Calculated properties

Q: What does r²SCAN give for an As-for-O substitution (As(O)) in F3O3Rb3W in R3 (1-in-9 replacement)?
A: The ΔE_sub is 5.5 eV.